## monoclinic GeNbTe6 (C2/m, monoclinic)
r2SCAN results
remark: the crystal is unstable
energy given off on taking up solid Al: 2.01 eV per Al atom

## tetragonal LaInO (P4/nmm, tetragonal)
r2SCAN results
remark: the crystal is unstable
energy given off on taking up solid Al: 1.45 eV per Al atom